First-principles data

Formula & Space group & Method & Result \\
\hline
cubic intermetallic YScCuAg & F$\bar{4}$3m & PET-OMat-S (machine-learned potential) & Voigt–Reuss–Hill shear modulus 20.78 GPa; isotropic Young's modulus in the Voigt–Reuss–Hill (VRH) scheme 56.88 GPa; elastic tensor component C$_{11}$ 94.10 GPa; elastic tensor component C$_{12}$ 61.28 GPa; elastic tensor component C$_{44}$ 24.33 GPa; VRH Poisson's ratio 0.369 \\
triclinic Ag2 Cu1 O4 Sb1 & P1 & SevenNet-0 (machine-learned potential) & Voigt–Reuss–Hill shear modulus 11.80 GPa; isotropic Young's modulus in the Voigt–Reuss–Hill (VRH) scheme 33.29 GPa; VRH Poisson's ratio 0.411; polycrystalline P-wave velocity 3.525 km s⁻¹; isotropic aggregate V$_{S}$ 1.372 km s⁻¹; θ$_{D}$^el 186.1 K \\